First-principles data

ZrN in Fm-3m, in uniaxial strain normal to (100), lateral lattice held; DFT-r2SCAN (remark: past the first instability in r2SCAN); interatomic distance of the most elongated Zr-N neighbor pair at 12% strain in tension: 2.568 angstrom; interatomic distance of the most elongated Zr-N neighbor pair at 15% strain in tension: 2.637 angstrom; interatomic distance of the most elongated Zr-N neighbor pair at 18% strain in tension: 2.706 angstrom